Calculated properties

compound & space group & case & functional & theoretical band-gap energy [eV] \\
\hline
BaMnSO & P21/m & (010) in-plane biaxial strain of +1% & HSE06 hybrid DFT & 3.17 \\
ordered Sn0.75Ge0.25O & I4mm & - & HSE06 hybrid DFT & 0.61 \\
CsRb3Pb4Br12 & Pm & - & HSE06 hybrid DFT & 3.66 \\
Y2ScInN4 & I4/mmm & at a pressure of 3 GPa & DD-RSH-CAM & 1.53 \\
CmPt2 & Fd-3m & - & r2SCAN meta-GGA & 0.00 \\
HfAuPtZn & F-43m & - & HISS+SOC & 0.00 \\
ZnBe4S2Se3 & Imm2 & - & DFT (PBEsol) & 2.20 \\
GaAl2SbAs2 & Imm2 & - & DFT (PBEsol) & 0.98 \\